Q: What does r2SCAN+rVV10 give for Nb6 cluster adsorbed on clean TiC(100) (lowest form found, unreacted with the surface) (remark: this method missed its lab check; rests on an intact structure that is metastable against reacting with the surface)?
A: The energy to split into supported clusters of 3 and 3 atoms is 2.30 eV.